Calculated properties

According to HSE, trigonal Mg2Pd3Sb (P-3m1) has an average volume per atom of 16.6 Å³/atom.